{"compound": "Mg3O5Zn2", "space_group": "R-3m, no. 166", "system": "at a pressure of 2 GPa", "method": "GW (G₀W₀@r2SCAN)", "computed E_g^dir [eV]": 5.405}
{"compound": "Br5ILi2Te", "space_group": "Cm, no. 8", "system": "uniaxial strain ε = -2% along [100]", "method": "PBEsol+D3(BJ)", "computed E_g^dir [eV]": 1.766}
{"compound": "Au2S4SiZn", "space_group": "Pmn21, no. 31", "method": "r2SCAN", "computed E_g^dir [eV]": 1.925}
{"compound": "CuAu-ordered copper indium sulfide", "experimental value": "CuInS2 (I-42d): band gap 1.56 eV", "method": "AM05", "remark": "doubtful: the gap is so narrow that the bands may be crossed or inverted", "computed E_g^dir [eV]": 0.049}